Calculated properties

ordered ZnS0.25Se0.5Te0.25 (space group R3m, rhombohedral), (11-20) surface, t_film = 6.0 Å by vdW-DF3-opt2 → ionization potential 5.8 eV
Pt4BiSb3Se4 (space group Cm, monoclinic) by BEEF-vdW (remark: doubtful: the average over energy may be far from the value at the Fermi level itself, and can even change the other way) → density of states within about 0.4 eV of the Fermi level 0.435 states/eV per atom
MoRu3Al2 (space group P4/mmm, tetragonal) by r2SCAN meta-GGA → density of states within about 0.2 eV of the Fermi level 0.602 states/eV per atom
MoIr2Co (space group I4/mmm), (100) surface, 7.6 Å film by HSE06 hybrid DFT → calculated band gap 0.0 eV
Y2Sc2CSn2 (space group I4/mmm, tetragonal), (100) surface, t_film = 11.2 Å by mTASK → work function 2.7 eV
CaW2B6 (space group Immm, orthorhombic), boron-site carbon (8-fold site), sublattice concentration 1/18 by BEEF-vdW → density of states within about 0.4 eV of the Fermi level 0.240 states/eV per atom
TaCr5 (space group Cmmm, orthorhombic) by GGA-PBEsol → volume 12 Å³/atom
VAu7Cu8 (space group C2/m, monoclinic), pair in the far arrangement by GGA-PBEsol (remark: doubtful) → interaction energy of the pair (negative for attraction) -0.188 eV
IrSbTe (space group P213), (001) surface, 12.8 Å film by GGA-PBEsol → surface energy 1.2 J/m2
Rb2YScS4, (11-20) slab, ca. 8 Å thick by DFT-LDA → ionization potential 4.7 eV
CaRhZn (space group C2/m, monoclinic), neutral rhodium antisite on the zinc site, 36-site supercell, all Δμ = 0 relative to the elemental phases by r2SCAN meta-GGA → formation energy -0.1 eV
TaIr (space group Pmma, orthorhombic), tantalum-site indium (site 1 of 2), sublattice concentration 1/12 by HSE03 → density of states within about 0.4 eV of the Fermi level 0.614 states/eV per atom
yttrium hexaboride (YB6) (space group Pm-3m, cubic) by optB88-vdW+U → density of states within about 0.4 eV of the Fermi level 0.123 states/eV per atom
SrTl2O2 (space group R-3m, rhombohedral), thallium-site indium, sublattice concentration 1/14 by DFT-LDA → calculated widest gap near the Fermi level 1.005 eV, calculated gap between filled and empty levels 1.005 eV
Y2Fe3Al (space group R-3m, rhombohedral), neutral oxygen interstitial, periodic cell with 24 atoms by r2SCAN meta-GGA → largest shift of a host atom 0.233 Å
Li5AgV2S6Se2 (space group Cm, monoclinic) by HSEsol → calculated band gap 2.4 eV
Ti3Co2Cu (space group P-3m1, trigonal), (10-10) surface, t_film = 14.5 Å by DFT-LDA (remark: doubtful: it includes the strain energy of another functional's geometry) → surface energy 2.4 J/m2
CoAg2Cu (space group R3m, rhombohedral), (11-20) surface, t_film = 6.8 Å by HSE06 hybrid DFT (remark: doubtful: it includes the strain energy of another functional's geometry) → surface energy 0.9 J/m2
ZrPt2Se4Te2 (space group P3m1, trigonal), neutral vacancy on the zirconium sublattice, 36-site supercell, all Δμ = 0 relative to the elemental phases by rVV10 → formation energy 4.1 eV
Ti2IrSi2 (space group C2/m, monoclinic) by r2SCAN meta-GGA → formation energy -0.9 eV/atom
MnAl12 (space group Im-3, cubic), aluminum-site cobalt, x_Co = 4.17% by r2SCAN meta-GGA → density of states within about 0.4 eV of the Fermi level 0.431 states/eV per atom
WRh2Cu, (100) slab, ~8 Å thick ({110} of the parent tetragonal lattice), outermost Cu replaced by Ag by HSE06 hybrid DFT → density of states within about 0.2 eV of the Fermi level 0.703 states/eV per atom
MnRuCoSi (space group F-43m, cubic), (110) surface, t_film = 6.1 Å by MACE-MPA-0 (machine-learned potential) → surface energy 2.0 J/m2
vacancy-ordered double perovskite K2TiCl6 (space group Fm-3m), (111) surface, 22.5 Å film by TM (remark: doubtful: it includes the strain energy of another functional's geometry) → surface energy 0.1 J/m2
BaRhB (space group P4/nmm), Pd substituting for Rh, 1 in 8 by SOGGA11 → density of states within about 0.4 eV of the Fermi level 0.632 states/eV per atom
Ta5WAl2C4 (space group P-3m1, trigonal), neutral tantalum antisite on the aluminum site, periodic cell with 48 atoms by r²SCAN+SOC → density of states within about 0.4 eV of the Fermi level 0.299 states/eV per atom
Li2AuSn2 (space group I41/amd), (001) surface, 4.9 Å film by HSE06 hybrid DFT (remark: doubtful) → density of states within about 0.2 eV of the Fermi level 0.528 states/eV per atom
MoPt6Ni5 (space group Immm, orthorhombic), (001) surface, t_film = 5.7 Å by GGA-PBEsol → density of states within about 0.2 eV of the Fermi level 1.445 states/eV per atom, spin polarisation near the Fermi level -15.09 %, largest spin moment on one atom 0.335 μB
NiAl5, (110) slab, thickness ≈ 8 Å, Ti substituted for the outermost Al by r2SCAN meta-GGA → magnetic moment 0.3 μB/atom
Sc2MnRh3 (space group Cmmm, orthorhombic), (010) surface, t_film = 6.6 Å by GGA-PBEsol → density of states within about 0.2 eV of the Fermi level 0.725 states/eV per atom, spin polarisation near the Fermi level 8.59 %, largest spin moment on one atom 3.329 μB
Sr3SbO6 (space group R-3, rhombohedral), strontium-site barium (site 1 of 2), sublattice concentration 1/12 by HSE06 hybrid DFT (remark: doubtful: the average over energy may be far from the value at the Fermi level itself, and can even change the other way) → density of states within about 0.4 eV of the Fermi level 0.549 states/eV per atom
Ti2Ru4PtAl3 (space group R3m) by PET-OMat-S (machine-learned potential) → formation energy -0.9 eV/atom